We ran ωB97M-V/SMD//B3LYP-D4 on the aqueous oxidation of the Si-Si bond of SiF3-Si(SiH3)2GeH3 (a cluster model of SiGe) by peracetic acid (3 further explicit waters, etchant at 1 mol/L, multistep oxidation) (remark: this method missed its lab check) and found that its electronic energy of the reactant complex relative to the separated reactants is -35.8 kJ/mol, its electronic energy of the first transition state relative to the separated reactants (Si-O forms and H transfer) is -25.2 kJ/mol, its electronic energy of the intermediate relative to the separated reactants (adduct) is -43.8 kJ/mol, its electronic energy of the second transition state relative to the separated reactants (Si-O forms, Si-Si breaks, O-O breaks and H transfer) is -18.3 kJ/mol and its electronic energy of the product complex relative to the separated reactants is -566.0 kJ/mol. We ran ωB97M-V/SMD//B3LYP-D4 on the aqueous oxidation of the Si-Ge bond of SiH(OH)2-GeH3 (a cluster model of SiGe) by H2O2 with HF (3 further explicit waters, etchant at 1 mol/L, its parts already together, multistep oxidation) (remark: this method missed its lab check) and found that its electronic energy of the reactant complex relative to the separated reactants is -46.2 kJ/mol, its electronic energy of the first transition state relative to the separated reactants (Si-O forms and H transfer) is 15.1 kJ/mol, its electronic energy of the first intermediate relative to the separated reactants (adduct) is 7.7 kJ/mol, its electronic energy of the second transition state relative to the separated reactants (H transfer) is 27.2 kJ/mol, its electronic energy of the second intermediate relative to the separated reactants (adduct) is -10.3 kJ/mol and its electronic energy of the third transition state relative to the separated reactants (Ge-O forms, Si-Ge breaks, O-O breaks and H transfer) is 42.3 kJ/mol. When Si–N bond cleavage in the silicon nitride cluster model Si(NH2)(OH)2-NH2 by two HF molecules in aqueous solution (associative reaction path, 1 M etchant as a preformed complex, 3 added explicit waters) is calculated with ωB97M-V/SMD//B3LYP-D4 (remark: this method missed its lab check), the electronic energy of the reactant complex relative to the separated reactants is -77.7 kJ/mol, the electronic energy of the first transition state relative to the separated reactants (Si-F forms) is -58.6 kJ/mol, the electronic energy of the first intermediate relative to the separated reactants (adduct) is -123.8 kJ/mol, the electronic energy of the second transition state relative to the separated reactants (2 H transfers) is -109.8 kJ/mol, the electronic energy of the second intermediate relative to the separated reactants (adduct) is -170.3 kJ/mol and the electronic energy of the third transition state relative to the separated reactants (Si-F forms) is -134.1 kJ/mol. When the aqueous cleavage of the Ti-N bond of Ti(NH2)3-NHTi(NH2)3 (a cluster model of a nitrogen-rich nitride of Ti) by water (hydrolysis in pure H₂O, 3 explicit waters in addition to the reactants) is calculated with ωB97M-V/SMD//B3LYP-D4 (remark: this method missed its lab check; includes the metal's uptake of water; the metal may hold too few waters; forms with a further bridge, which can be much lower, were left out), the electronic energy of the reactant complex relative to the separated reactants is -491.8 kJ/mol and the electronic energy of the transition state relative to the separated reactants (Ti-N breaks) is -460.3 kJ/mol. We ran ωB97M-V/SMD//B3LYP-D4 on water-induced Ti–O bond scission in aqueous Ti(OH)3-OTi(OH)3 (a molecular model of TiO2) (no further explicit waters, etchant at 1 mol/L, hydrolysis) (remark: this method missed its lab check; includes the metal's uptake of water; the metal may hold too few waters; forms with a further bridge, which can be much lower, were left out) and found that its electronic energy of the reactant complex relative to the separated reactants is -25.7 kJ/mol, its electronic energy of the transition state relative to the separated reactants (Ti-O breaks) is 10.0 kJ/mol and its electronic energy of the product complex relative to the separated reactants is -1.0 kJ/mol. When the aqueous cleavage of the Si-Si bond of Si(OH)3-SiH(SiH3)2 (a cluster model of silicon) by HF (3 further explicit waters, etchant at 1 mol/L, associative path) is calculated with ωB97M-V/SMD//B3LYP-D4 (remark: this method missed its lab check), the electronic energy of the reactant complex relative to the separated reactants is -42.9 kJ/mol, the electronic energy of the first transition state relative to the separated reactants (Si-F forms) is -16.0 kJ/mol, the electronic energy of the first intermediate relative to the separated reactants (adduct) is -34.6 kJ/mol, the electronic energy of the second transition state relative to the separated reactants (Si-Si breaks) is -4.9 kJ/mol, the electronic energy of the second intermediate relative to the separated reactants (with the bond broken and a new group on the center) is -23.9 kJ/mol and the electronic energy of the third transition state relative to the separated reactants (H transfer) is -17.6 kJ/mol. We ran ωB97M-V/SMD//B3LYP-D4 on the oxidative reaction between the HO2⁻ ion and the Si–H bond of Si(SiH3)3–H (a molecular model of silicon) in aqueous medium (2 extra explicit H2O, [etchant] = 1 M, multistep oxidation pathway) (remark: this method missed its lab check) and found that its electronic energy of the reactant complex relative to the separated reactants is -31.0 kJ/mol, its electronic energy of the first transition state relative to the separated reactants (Si-O forms) is -28.2 kJ/mol, its electronic energy of the intermediate relative to the separated reactants (adduct) is -38.9 kJ/mol and its electronic energy of the product complex relative to the separated reactants is -459.7 kJ/mol. We ran ωB97M-V/SMD//B3LYP-D4 on Si–Si bond cleavage in the silicon cluster model Si(SiH3)2F-SiH3 by HF and H3O⁺ in aqueous solution (associative reaction path, 1 M etchant as a preformed complex, 3 added explicit waters) (remark: this method missed its lab check) and found that its electronic energy of the reactant complex relative to the separated reactants is -21.7 kJ/mol, its electronic energy of the first transition state relative to the separated reactants (Si-F forms and 2 H transfers) is -12.3 kJ/mol, its electronic energy of the intermediate relative to the separated reactants (adduct) is -17.3 kJ/mol, its electronic energy of the second transition state relative to the separated reactants (Si-Si breaks and 3 H transfers) is 63.4 kJ/mol and its electronic energy of the product complex relative to the separated reactants is -131.4 kJ/mol. We ran ωB97M-V/SMD//B3LYP-D4 on the aqueous cleavage of the Si-O bond of Si(OH)3-OB(OH)2 (a cluster model of borosilicate glass) by HO2⁻ (keeping its O-O bond) (explicit solvation by 3 further H2O, 1 mol dm⁻³ etchant, by an associative mechanism) (remark: this method missed its lab check) and found that its electronic energy of the reactant complex relative to the separated reactants is -90.8 kJ/mol, its electronic energy of the first transition state relative to the separated reactants (Si-O forms) is -58.4 kJ/mol, its electronic energy of the intermediate relative to the separated reactants (adduct) is -81.5 kJ/mol, its electronic energy of the second transition state relative to the separated reactants (Si-O breaks and H transfer) is -37.0 kJ/mol and its electronic energy of the product complex relative to the separated reactants is -69.7 kJ/mol. We ran ωB97M-V/SMD//B3LYP-D4 on aqueous-phase scission of the scandium–oxygen bond in Sc(OH)F(H2O)-OSc(OH)2(H2O) (a molecular model for Sc2O3) by HF (microsolvated by 3 extra waters, 1 mol/L etchant, metal binds the entering ligand first) (remark: this method missed its lab check; includes the metal's uptake of water; the metal may hold too few waters; forms with a further bridge, which can be much lower, were left out) and found that its electronic energy of the reactant complex relative to the separated reactants is -184.4 kJ/mol, its electronic energy of the first transition state relative to the separated reactants (Sc-F forms) is -163.3 kJ/mol and its electronic energy of the second transition state relative to the separated reactants (Sc-O breaks) is -164.6 kJ/mol. We ran ωB97M-V/SMD//B3LYP-D4 on aqueous-phase scission of the aluminum–oxygen bond in AlF2(H2O)-OAl(OH)2(H2O) (a molecular model for Al2O3) by H3PO4 (microsolvated by 3 extra waters, 1 mol/L etchant, metal binds the entering ligand first) (remark: this method missed its lab check; includes the metal's uptake of water; the metal may hold too few waters; forms with a further bridge, which can be much lower, were left out) and found that its electronic energy of the reactant complex relative to the separated reactants is -135.9 kJ/mol, its electronic energy of the first transition state relative to the separated reactants (Al-O forms) is -117.8 kJ/mol, its electronic energy of the second transition state relative to the separated reactants (Al-O breaks) is -105.4 kJ/mol and its electronic energy of the product complex relative to the separated reactants is -130.8 kJ/mol. When the aqueous cleavage of the Si-O bond of Si(CH=CH2)(CH3)2-OSiH3 (a cluster model of a silylated oxide or low-k film) by water (extra explicit H2O: 3, medium: pure water, mechanism: direct with no adduct) is calculated with ωB97M-V/SMD//B3LYP-D4 (remark: this method missed its lab check), the electronic energy of the reactant complex relative to the separated reactants is -26.9 kJ/mol, the electronic energy of the transition state relative to the separated reactants (Si-O forms, Si-O breaks and 4 H transfers) is 88.5 kJ/mol and the electronic energy of the product complex relative to the separated reactants is -17.8 kJ/mol.